Formula	Case	Functional	Remark	Hf 4f7/2 chemical shift referenced to the substrate's own Hf 4f7/2 line [eV]
hydroxylated (001) surface of monoclinic HfO$_{2}$ with 7.6 bridging OH groups per nm²	surface Hf atom (bonded to 7 O; 1.4 Å below the adsorbate-free surface's top heavy atom) beside reacted XeF2 (split into Xe (with no bond to the surface) and 2 × F (on Hf)), surface coverage 0.95 nm⁻²	PBEsol ΔSCF on r²SCAN+rVV10 geometries	its lab check passed, but had no case like this; other products may be lower; less sure for a transition metal in a compound	-0.23